r2SCAN-L predicts that WPd2 (Immm, #71) (+3% biaxial strain parallel to (001), zero out-of-plane strain) has a computed band-gap energy of 0.00 eV.
HSE gives CaBe5P4 (P-3m1, #164) an average volume per atom of 14.0 A^3/atom.
HSEsol predicts that VCu2 (Cmcm, #63) has an average volume per atom of 11.9 A^3/atom.
SOGGA predicts that YSc2InN4 (P4/mmm, #123) has an electron band mass of 0.10 m0.
PET-OMat-S (machine-learned potential) gives BaBi2ZrO6 (R-3, #148) (at 4.5 gigapascals) an average volume per atom of 16.9 A^3/atom.
r²SCAN gives CaPdBi (F-43m, #216) an average volume per atom of 25.7 A^3/atom.
HSE gives Ba2Cu2CoO2Se2 (I4/mmm, #139) a heat of formation of -1.55 eV atom⁻¹.
r²SCAN gives MgZn2Te3 (Cmc2_1, #36) an average volume per atom of 30.3 A^3/atom.
WC predicts that Cs2ZnCl2Br2 (I4/mmm) has a bulk modulus K of 17 GPa.
rVV10 predicts that Hf2ZrS3Te3 (P3m1, #156) (remark: without LO-TO splitting) has a maximum zone-center phonon frequency (no LO-TO splitting) of 290 cm-1.
GGA-PBEsol gives barium thioaluminate (I422, #97) a static εr of 8.8.
SevenNet-l3i5 (machine-learned potential) gives EuFeGe3 (I4mm, #107) an average volume per atom of 18.8 A^3/atom.
r²SCAN predicts that PtAlSn (F-43m, #216) has a bulk modulus K of 134 GPa.
SevenNet-l3i5 (machine-learned potential) gives Ga4NP2Sb (R3m) a bulk modulus K of 69 GPa.
rMS-RPBEl gives Be5Hf (P6/mmm, #191) an average volume per atom of 10.3 A^3/atom.
GGA-PBEsol gives D022 MoNi3 a Debye temperature (elastic) of 488.8 K.
v2-sregTM gives Ba2RuAlO6 (Fm-3m) (+1.5% shear strain between [110] and [001]) (remark: not the ground state) a net magnetization of 0.30 μB/atom.
r2SCANh gives calcium ferrate(VI) (I-4, #82) (in the CaRuO4 lattice) a computed smallest direct gap of 2.522 eV and a maximum atom-resolved spin moment of 1.401 μ_B.
r²SCAN gives Ba3As2Sb (P-62m) a volumetric mass density of 4.863 g/cm3, an average nearest-neighbor distance ⟨dNN⟩ of 3.035 Å, a unit-cell parameter a of 8.973 Å, a lattice constant c of 6.696 Å and a mean first-shell distance at the Sb site of 2.822 Å.
r²SCAN predicts that FeNbF6 (Fm-3m) (+1% biaxial strain in the (001) plane, other dimensions held) (remark: doubtful: the cells may be in different spin or electronic states, so their differences needn't come from the stated change) has a near-Fermi-level density of states (DOS, window half-width ≈ 0.2 eV) of 0.587 states/eV per atom, a maximum atom-resolved spin moment of 3.570 μ_B, a strain-induced change in total energy of -9.321 meV/atom and an avg. in-plane stress (+ = tension) of 0.391 GPa.
GGA-PBEsol gives Ti2Nb2C3 (I4/mmm, #139) (in the Ti2W2C3 lattice) a ρab (phonon-limited, 300 K) of 21.70 μΩ-cm, a ρc (phonon-limited, 300 K) of 35.70 μΩ-cm, an electron-phonon coupling constant λ of 0.471 and an electronic mean free path at T = 300 K of 4.499 nm.
BLYP gives Ca2AlSbO6 (C2/m, #12) a computed band-gap energy of 3.35 eV.
HSE gives NiIn2 (Fm-3m, #225) ((001) plane strained biaxially by -1%) a frequency of the lowest Γ-point optical mode (negative values denote imaginary frequencies) of 135.6 cm-1.
GGA-PBEsol predicts that Ti3AlCN (P-3m1) (remark: without LO-TO splitting) has a maximum zone-center phonon frequency (no LO-TO splitting) of 683 cm-1.